DFT results

formula; space group; case; functional; result
triclinic BiBr5CdClIn; P1; -; HSE; "D_calc 4.379 g cm⁻³; average nearest-neighbour interatomic distance 2.807 Å; lattice parameter a 7.268 Å; b lattice parameter 7.222 Å; cell length c 7.222 Å; mean nearest-neighbour (NN) distance of chlorine for a coordination number of 2 2.707 Å"
hafnon (hafnium(IV) silicate); -; +1% biaxial strain in the (110) plane; r²SCAN; "energy relative to the unstrained structure 2.340 meV/atom; avg. in-plane stress (+ = tension) 3.455 GPa"
monoclinic Br3IPt; C2/m; -; HSE06+D3(BJ); cell volume per atom 27.0 Å3/atom
rhombohedral Pb2S5Sn2Zn; R-3m; on the lattice of Pb2CdSn2S5; GGA-PBEsol; average DOS within approximately ±0.2 eV of the Fermi level 0.031 states/eV per atom